amorphous InGaZnO4 of low density (5.24 g/cm³), O atom (bonded to 1 In and 2 Ga; 3.53 Å from the defect) at interstitial H (charge +1; as a hydroxyl; nearest metals Ga at 2.5 Å, Zn at 2.5 Å, Zn at 2.9 Å, In at 3.1 Å and In at 3.4 Å) by HSE06 on r²SCAN geometries (remark: such values missed their lab check; a learned potential made the glass) → quadrupole coupling C_Q of ¹⁷O 6.67 MHz